First-principles data

With one-shot HSE06 on r2SCAN+rVV10 orbitals and geometries, we obtain for a free-standing (100) film of 6 cation layers cut from polar orthorhombic (Pca21) ZrO2 (polar axis c, 1×2 cell, bare, doped with 1 Mg for Zr and 1 O vacancy per 51 Å² cell, dopants in the outermost cation layer) (remark: not checked against measurements; the doped film is only metastable) an E_sol(Mg), rock-salt MgO consumed, monoclinic ZrO2 released of 0.191 eV per Mg.